Q: What does r2SCAN give for the hafnium oxide HfO2 (Pbca, orthorhombic) (at 300 K)?
A: The cutoff frequency for 50% of the phonon heat transport in 100 nm grains is 97 cm^-1 and the cutoff frequency for 90% of the phonon heat transport in 100 nm grains is 363 cm^-1.

Q: What does r2SCAN+rVV10 give for Al2MgSe2Te2 (P1, triclinic) (at 300 K)?
A: The cutoff frequency for 50% of the phonon heat transport in 100 nm grains is 47 cm^-1 and the cutoff frequency for 90% of the phonon heat transport in 100 nm grains is 100 cm^-1.

Task: estimate the r2SCAN result for Ba3Al2N4 (C2/c) (at 600 K).
Answer: cutoff frequency for 50% of the phonon heat transport in 100 nm grains 90 cm^-1 and cutoff frequency for 90% of the phonon heat transport in 100 nm grains 453 cm^-1

Q: What does r2SCAN+U give for CoGe(BO3)2 (R-3) (at 600 K)?
A: The cutoff frequency for 50% of the phonon heat transport in 100 nm grains is 131 cm^-1 and the cutoff frequency for 90% of the phonon heat transport in 100 nm grains is 331 cm^-1.

Q: What does r2SCAN+U give for NiGeTeO6 (P-31c) (at 600 K)?
A: The cutoff frequency for 50% of the phonon heat transport in 100 nm grains is 102 cm^-1 and the cutoff frequency for 90% of the phonon heat transport in 100 nm grains is 288 cm^-1.

Q: What does r2SCAN give for AlCuSSe (Cc, monoclinic) (at 600 K)?
A: The cutoff frequency for 50% of the phonon heat transport in 100 nm grains is 43 cm^-1 and the cutoff frequency for 90% of the phonon heat transport in 100 nm grains is 116 cm^-1.

Q: What does r2SCAN+U give for double perovskite CoMnO6Y2 (at 300 K)?
A: The cutoff frequency for 50% of the phonon heat transport in 100 nm grains is 89 cm^-1 and the cutoff frequency for 90% of the phonon heat transport in 100 nm grains is 261 cm^-1.

Task: estimate the r2SCAN result for the magnesium zirconium palladium antimonide MgZrPd2Sb2 (I-42d, tetragonal) (at 600 K).
Answer: cutoff frequency for 50% of the phonon heat transport in 100 nm grains 59 cm^-1 and cutoff frequency for 90% of the phonon heat transport in 100 nm grains 111 cm^-1

Q: What does r2SCAN+rVV10 give for MnPSe3 (R-3, rhombohedral) (at 600 K)?
A: The cutoff frequency for 50% of the phonon heat transport in 100 nm grains is 44 cm^-1 and the cutoff frequency for 90% of the phonon heat transport in 100 nm grains is 89 cm^-1.

Task: estimate the r2SCAN+rVV10 result for Cu2MgGeTe4 (I-42m) (at 300 K).
Answer: cutoff frequency for 50% of the phonon heat transport in 100 nm grains 42 cm^-1 and cutoff frequency for 90% of the phonon heat transport in 100 nm grains 92 cm^-1

Q: What does r2SCAN+rVV10 give for spinel Lu2MgSe4 (at 300 K)?
A: The cutoff frequency for 50% of the phonon heat transport in 100 nm grains is 44 cm^-1 and the cutoff frequency for 90% of the phonon heat transport in 100 nm grains is 116 cm^-1.

Task: estimate the r2SCAN result for the strontium calcium oxide Sr2CaO3 (P-3m1, trigonal) (at 600 K).
Answer: cutoff frequency for 50% of the phonon heat transport in 100 nm grains 95 cm^-1 and cutoff frequency for 90% of the phonon heat transport in 100 nm grains 260 cm^-1

Q: What does r2SCAN give for half-Heusler TiIrAs (F-43m) (at 300 K)?
A: The cutoff frequency for 50% of the phonon heat transport in 100 nm grains is 93 cm^-1 and the cutoff frequency for 90% of the phonon heat transport in 100 nm grains is 161 cm^-1.

Task: estimate the r2SCAN+rVV10 result for the strontium tin selenide Sr5SnSe6 (C2/m, monoclinic) (at 300 K).
Answer: cutoff frequency for 50% of the phonon heat transport in 100 nm grains 79 cm^-1 and cutoff frequency for 90% of the phonon heat transport in 100 nm grains 143 cm^-1

Q: What does r2SCAN+rVV10 give for the barium antimonide BaSb (P-6m2, hexagonal) (at 300 K)?
A: The cutoff frequency for 50% of the phonon heat transport in 100 nm grains is 48 cm^-1 and the cutoff frequency for 90% of the phonon heat transport in 100 nm grains is 90 cm^-1.

Task: estimate the r2SCAN result for the bismuth aluminum oxide BiAlO3 (Pcca, orthorhombic) (at 600 K).
Answer: cutoff frequency for 50% of the phonon heat transport in 100 nm grains 74 cm^-1 and cutoff frequency for 90% of the phonon heat transport in 100 nm grains 403 cm^-1

Task: estimate the r2SCAN result for the lithium lanthanum ruthenium oxide LiLa2RuO6 (P21/c, monoclinic) (at 300 K).
Answer: cutoff frequency for 50% of the phonon heat transport in 100 nm grains 56 cm^-1 and cutoff frequency for 90% of the phonon heat transport in 100 nm grains 178 cm^-1

Task: estimate the r2SCAN+rVV10 result for the bismuth indium telluride BiInTe2 (R3m, rhombohedral) (at 300 K).
Answer: cutoff frequency for 50% of the phonon heat transport in 100 nm grains 33 cm^-1 and cutoff frequency for 90% of the phonon heat transport in 100 nm grains 92 cm^-1

Task: estimate the r2SCAN result for the magnesium zirconium nickel antimonide MgZrNi2Sb2 (I-42d, tetragonal) (at 600 K).
Answer: cutoff frequency for 50% of the phonon heat transport in 100 nm grains 78 cm^-1 and cutoff frequency for 90% of the phonon heat transport in 100 nm grains 148 cm^-1

Task: estimate the r2SCAN result for the yttrium silver chromium oxide YAgCr2O8 (I-4m2, tetragonal) (at 300 K).
Answer: cutoff frequency for 50% of the phonon heat transport in 100 nm grains 58 cm^-1 and cutoff frequency for 90% of the phonon heat transport in 100 nm grains 165 cm^-1

Q: What does r2SCAN give for the manganese vanadium selenide MnV2Se4 (C2/m, monoclinic) (at 300 K)?
A: The cutoff frequency for 50% of the phonon heat transport in 100 nm grains is 77 cm^-1 and the cutoff frequency for 90% of the phonon heat transport in 100 nm grains is 140 cm^-1.

Task: estimate the r2SCAN+rVV10 result for Ba3Te2Se (P-3m1) (at 300 K).
Answer: cutoff frequency for 50% of the phonon heat transport in 100 nm grains 55 cm^-1 and cutoff frequency for 90% of the phonon heat transport in 100 nm grains 88 cm^-1

Task: estimate the r2SCAN+rVV10 result for the tin sulfide Sn2S3 (P21/m, monoclinic) (at 600 K).
Answer: cutoff frequency for 50% of the phonon heat transport in 100 nm grains 41 cm^-1 and cutoff frequency for 90% of the phonon heat transport in 100 nm grains 134 cm^-1

Q: What does r2SCAN give for sulvanite-type Cu3NbSe4 (at 300 K)?
A: The cutoff frequency for 50% of the phonon heat transport in 100 nm grains is 48 cm^-1 and the cutoff frequency for 90% of the phonon heat transport in 100 nm grains is 82 cm^-1.

Q: What does r2SCAN give for Cu3F2O2 (P21/c, monoclinic) (at 300 K)?
A: The cutoff frequency for 50% of the phonon heat transport in 100 nm grains is 61 cm^-1 and the cutoff frequency for 90% of the phonon heat transport in 100 nm grains is 183 cm^-1.

Task: estimate the r2SCAN+U result for GdO8P2V (C2, monoclinic) (at 300 K).
Answer: cutoff frequency for 50% of the phonon heat transport in 100 nm grains 82 cm^-1 and cutoff frequency for 90% of the phonon heat transport in 100 nm grains 367 cm^-1

Q: What does r2SCAN+U give for the calcium manganese tantalum oxide Ca2MnTaO6 (P21/m, monoclinic) (at 300 K)?
A: The cutoff frequency for 50% of the phonon heat transport in 100 nm grains is 87 cm^-1 and the cutoff frequency for 90% of the phonon heat transport in 100 nm grains is 339 cm^-1.

Task: estimate the r2SCAN+rVV10 result for the silver tantalum telluride Ag3TaTe4 (P-43m, cubic) (at 300 K).
Answer: cutoff frequency for 50% of the phonon heat transport in 100 nm grains 23 cm^-1 and cutoff frequency for 90% of the phonon heat transport in 100 nm grains 45 cm^-1

Task: estimate the r2SCAN result for tetragonal AgGaS2 (at 300 K).
Answer: cutoff frequency for 50% of the phonon heat transport in 100 nm grains 42 cm^-1 and cutoff frequency for 90% of the phonon heat transport in 100 nm grains 127 cm^-1

Q: What does r2SCAN give for the copper tin sulfide Cu2SnS3 (Cmc21, orthorhombic) (at 300 K)?
A: The cutoff frequency for 50% of the phonon heat transport in 100 nm grains is 51 cm^-1 and the cutoff frequency for 90% of the phonon heat transport in 100 nm grains is 96 cm^-1.

Q: What does r2SCAN give for collinsite (Ca2Mg(PO4)2·2H2O) (at 600 K)?
A: The cutoff frequency for 50% of the phonon heat transport in 100 nm grains is 93 cm^-1 and the cutoff frequency for 90% of the phonon heat transport in 100 nm grains is 302 cm^-1.

Q: What does r2SCAN give for the gallium tin oxide Ga4SnO8 (C2/m, monoclinic) (at 300 K)?
A: The cutoff frequency for 50% of the phonon heat transport in 100 nm grains is 114 cm^-1 and the cutoff frequency for 90% of the phonon heat transport in 100 nm grains is 248 cm^-1.